| formula | system | theory | remark | result |
|---|---|---|---|---|
| Ni in place of one Ti atom 1.3 Å below the Si-terminated C49-TiSi2(021) surface | axes a < c < b, Ni relaxes off the site | rev-vdW-DF2 | this method missed its lab check on pure metals; the real surface would probably be partly covered by its own adatoms | substitution energy relative to bulk Ti and ferromagnetic bulk Ni 1.90 eV; energy of segregation from the corresponding site 4.5 Å deep to this site (negative if favorable) -0.57 eV |
| α-cristobalite SiO2(101) surface with 4.9 single silanol groups/nm² | reaction O-H* + Ge(OEt)4 → O-Ge(OEt)3* + EtOH (first ligand exchange), simulation box cross-sectional area: 1.63 nm2 | rev-vdW-DF2//r2SCAN+rVV10 | not checked against measurements | initial-state adsorption energy ΔE_ads (negative if energetically favourable) -1.25 eV; reaction energy from separated reactants to separated products -0.79 eV; energy of reaction ΔEr at the most favourable site studied (reactants and products both separated) -0.91 eV |
| bare GaN(10-10) | band of the rock of CH3 bonded to N (the 3rd highest in wavenumber of 3 such; one mode per cell) at the reacting site after the step SiMe3(NMe2) → SiMe3* + NMe2*, computational cell 1.0 nm² in area | rev-vdW-DF2 | the product may have lower forms | harmonic vibrational frequency 1034 1/cm |
| amorphous phase of Ti30Si45C25 | prepared by melt quenching, static atoms | PBEsol + Kubo-Greenwood | the same calculation in r2SCAN missed its lab check on glasses; glasses richer in Si come out far too low; some light atoms bonded to each other; not fully relaxed; a learned potential made the glass | residual dc resistivity 187 μΩ-cm |
| HfO2(001) (monoclinic, hydroxylated, bridging OH at 7.6 nm⁻²) | F atom (in C4HF6; bonded to C; F-C 1.36 Å; one of 3 alike) of reacted hexafluorobutadiene (turned into C4HF6 (with H from the slab, on Hf and O)), at a coverage of 0.95/nm² | HSE06 ΔSCF on r2SCAN+rVV10 geometries | its lab check passed, but had no case like this; other products may be lower | F 1s binding energy (referenced to the vacuum level of the adsorbate-free surface, calibrated to one measured line) 692.77 eV |
| gas-phase dissociation Co(CO)(NO)(thf) → Co(NO)(thf) + CO | thf: tetrahydrofuran | B2GP-PLYP-D3(BJ)//ωB97X-D3(BJ) | not checked against measurements | ΔE_diss(0 K) 1.09 eV |
| CH2CHCH(CH2)O/Ir(100) adsorption system | - | rev-vdW-DF2 | - | shortest adsorbate-to-substrate C–Ir bond distance 2.11 Å; shortest adsorbate-to-substrate O–Ir bond distance 2.09 Å; longest C–C bond in the adsorbed species 1.52 Å; adsorbate C–O bond length 1.47 Å |
| ligand exchange Rh(hfac)(CO)2 + AlCl3 → RhCl(CO)2 + Al(hfac)Cl2 in the gas phase | hfac: hexafluoroacetylacetonate | transition-state theory with Eckart tunneling on ωB97M-V//ωB97X-D3(BJ) | not checked against measurements; in ωB97M-V at 300 °C it's limited by collisions, so only an upper bound; overstated, as the saddle lies below the reactants; the pair may be trapped as a complex | log10(k∞/k_coll) at 100 °C 0.0; log10(k∞/k_coll) at 200 °C 0.0; log10(k∞/k_coll) at 300 °C -0.1; log10(k∞/k_coll) at 400 °C -0.5 |
| solid C7H20BNSi (SMILES [BH3-][N+]1([Si](C)(C)C)CCCC1) | crystalline molecular solid, P21/c symmetry, primitive-cell Z = 4 | PBE0-D4//rev-vdW-DF2 | the same calculation in rev-vdW-DF2 missed its lab check on differences between like compounds; melting and decomposition are ignored | log10(p_vap/Pa) at 25 °C 1.4; log10(p_vap/Pa) at 50 °C 2.6; log10(p_vap/Pa) at 100 °C 4.3; log10(p_vap/Pa) at 150 °C 5.7; temperature giving 1 Torr saturation vapor pressure over the solid 313 K |
| Si | Cr_i-In_Si pair, charge-state-specific ground-state geometry | DFT-r2SCAN | - | algebraically smallest eigenvalue of Pij, the elastic dipole tensor, in the 0 charge state (positive if the crystal expands) 9.9 eV; second-largest principal component of the elastic dipole tensor for charge state 0 (positive if the defect expands the lattice) 9.9 eV; largest principal value of the elastic dipole tensor in charge state 0 (positive for lattice expansion) 12.6 eV |
| a shorted capacitor of wurtzite AlN (0001) between Pt(111) electrodes | 8 cation planes thick, fcc Pt strained to fit the film, single domain, with 1/3 O added for each outermost cation at its top interface, polarized toward the top interface, planes counted from the interface that the polarization points away from | r2SCAN+rVV10 | not checked against measurements; an electrode reconstructed; an interface reacted | layer-resolved density of states at EF for cation layer 7 0.00095 per eV per cation; layer-resolved density of states at EF for cation layer 8 0.0094 per eV per cation |
| amorphous SiO2 with an amorphous HfO2 overlayer | O atom (bonded to 3 Hf at 2.01 to 2.07 Å; 2.1 Å from the defect's centre; 3.0 Å into the amorphous HfO2 from the interface) at interstitial H (charge -1; 2.9 Å into the amorphous HfO2 from the interface) in a stack | DFT-HSE06 | one small model of the interface; includes a wider rearrangement of the stack | IAO partial charge on O in the ground state -0.72 e |
| alpha-BeO | Ta_Be center | DFT-HSE06 | spin-orbit coupling matters here, and is left out; less sure for a partly filled d or f shell; the host's gap may be too narrow | (3-/4-) charge transition level below the CBM 0.31 eV |
| 4H-SiC | Be_C center, 4H polytype, charge +4, on the C site with 4 Si at 1.89 Å, atom: Si with 3 C at 1.82 to 1.89 Å and 1 Be at 2.32 Å, 2.1 Å from the defect | r2SCAN ΔSCF | such values missed their lab check; the frozen core may make Si's shifts 10 to 20% too large | ΔEB(Si 2p) relative to the same site in the perfect lattice 1.85 eV; ΔEB(Si 2p) relative to the perfect-crystal Si site average 1.87 eV; initial-state Si 2p binding-energy shift with respect to the corresponding site in the pristine crystal 2.24 eV; final-state relaxation contribution to the Si 2p BE shift from the perfect-lattice value at the same site -0.39 eV |
| non-crystalline In–Ga–Zn oxide with [In]:[Ga]:[Zn] = 10:1:1 | Ga atom (bonded to 4 O; 3.40 Å from the defect) at an O vacancy with one H 2.5 Å away (charge -1; as H on metal; the missing O was bonded to 3 In and 1 Ga; the metals nearest to the vacant site are Ga at 1.6 Å, In at 2.1 Å, In at 2.2 Å, In at 2.4 Å and In at 3.6 Å) | DFT-r2SCAN | not checked against measurements; a learned potential made the glass; the structure isn't a minimum in HSE06; metals trap two of the electrons, and in HSE06 such forms are almost never as stable as charge +1; without the cell's charged background, about 0.2 eV higher per unit of positive charge; with the core hole its sign may differ | Ga 1s BE shift (initial state only) vs. mean Ga BE of the defect-free film 0.12 eV; initial-state gallium 1s core-electron binding energy minus that of the same atom without the defect -0.26 eV |
| B at the Cu(111)/B1-TaN(111) CSL interface (Ta termination) | ground-state interstitial site, one solute per 0.72 nm² of interface, 13:9 surface-cell match, rotation angle 13.9°, TaN under -2.3% and -2.3% in-plane strain | DFT-r2SCAN | not checked against measurements; an idealized interface, with no sites tried inside the TaN; the partner has distorted | impurity segregation energy, bulk Cu interstitial site as zero (negative = exothermic segregation) -1.10 eV |
| hexagonal La2O3 | Bi_La center, charge state +2, at the O site coordinated by 4 La at 2.37–2.45 Å | DFT-r2SCAN | such values missed their lab check | initial-state O 1s core-level binding energy shift relative to the pristine crystal for an atom 1.6 Å from the defect center -0.10 eV; initial-state EB(defective) − EB(pristine) for O 1s, averaged over 3 atoms 2.2 Å from the defect center 0.97 eV; initial-state O 1s core-level binding energy shift relative to the pristine crystal, averaged over 3 atoms at 3.8 Å from the defect center (lower value of 2 inequivalent site types at that distance) 0.03 eV; O 1s BE(defective) − BE(pristine), initial state only, 3-atom mean for the higher-valued of 2 kinds of site at 3.8 Å from the defect centre 1.09 eV; initial-state O 1s core-level binding energy shift relative to the pristine crystal for an atom 5.7 Å from the defect center 0.03 eV |
| EtCp adsorbed on Ni/Si-terminated NiSi(111) precovered with 1.9 (EtCp) per nm² | slab area 1.54 × 10⁻¹⁴ cm² per cell | rev-vdW-DF2 | - | shortest adsorbate-to-substrate C–Si bond distance 1.95 Å; longest C–C bond in the adsorbed species 1.56 Å |
| clean (111) surface of rhodium | C atom (bonded to H, 2 C and Co; one of 3 alike) of intact adsorbed CoCp2, at a coverage of 1.01/nm² | PBEsol ΔSCF on r2SCAN+rVV10 geometries | its lab check passed, but had no case like this; partly dissociated, with a bond stretched by over 18%; includes a rearrangement of the slab | C 1s binding energy (referenced to the Fermi level, calibrated to one measured line) 284.43 eV |
| gaseous TaCl5(thf) | name: pentachloro(tetrahydrofuran)tantalum | G0W0@ωB97X-D3(BJ)//ωB97X-D3(BJ) | not checked against measurements | binding energy of occupied level 13, counted from the highest, with levels of like energy grouped 14.1 eV; binding energy of occupied level 14, counted from the highest, with levels of like energy grouped 14.8 eV; binding energy of occupied level 15, counted from the highest, with levels of like energy grouped 15.4 eV; binding energy of occupied level 16, counted from the highest, with levels of like energy grouped 16.1 eV; binding energy of occupied level 17, counted from the highest, with levels of like energy grouped 16.2 eV; binding energy of occupied level 18, counted from the highest, with levels of like energy grouped 18.2 eV |
| V_As–H complex near the interface of Al2O3 with As-terminated In0.5Ga0.5As(001) | 1.1 Å below the upper Al2O3/As-terminated In0.5Ga0.5As(001) interface (interface 1), in the In0.5Ga0.5As | DFT-HSE06 | one site in one model; this method missed its lab check | one third of the trace of the 115In hyperfine tensor A, atom with the most spin, charge state +1 3852.2 MHz |
| interstitial-type O defect near the boundary of non-crystalline Al2O3 on non-crystalline In3GaZn2O8 | on the amorphous In3GaZn2O8 side of interface 2 at 2.6 Å, 1 O + 1 Zn neighbours in the +1 state and 1 Ga + 1 In + 1 Zn in the -2 state | DFT-HSE06 | one site in one model; its depth differs with its charge | net spin moment of the cell at charge -2 0.00 Bohr magnetons; d(O–Ga), shortest bond of the O atom, q = -2 1.820 Å; IAO charge of the O atom, charge state -2 -0.95 e |
| amorphous InGaZnO4 of low density (5.24 g/cm³) | metal atom (of those within 4 Å) whose 1s level changes most at interstitial H (charge +1) | LAK ΔSCF on r2SCAN geometries | not checked against measurements; a learned potential made the glass; without the cell's charged background, about 0.2 eV higher per unit of positive charge; most sites include a lasting rearrangement of the glass | avg. ΔBE(In 3d) (7 In sites, vs. mean In BE of the defect-free film) 0.23 eV; minimum In 3d core-level binding-energy shift over 7 In sites (relative to the In mean in the defect-free film) -0.09 eV; In 3d core-level shift (CLS) from the mean In 3d BE of the defect-free film, maximum across the 7 sites that are In 0.67 eV |
| non-crystalline In–Ga–Zn oxide with [In]:[Ga]:[Zn] = 2:1:2 | Zn atom (bonded to 4 O; 2.61 Å from the defect) at an O vacancy (charge +2; the missing O was bonded to 2 In and 1 Zn; nearest metals In at 2.3 Å, Zn at 2.6 Å, Zn at 2.8 Å, In at 2.9 Å and Zn at 3.2 Å) | DFT-r2SCAN | such values missed their lab check; a learned potential made the glass; the sign means little, as η is near 1 | ⁶⁷Zn NQCC (C_Q) 18.7 MHz; quadrupolar asymmetry parameter ηQ 0.98 |